Calculated properties

Zn$_{3}$TeS$_{2}$ (space group Cc, monoclinic) by r²SCAN (remark: without LO-TO splitting) => highest optical phonon frequency at Γ 314 cm-1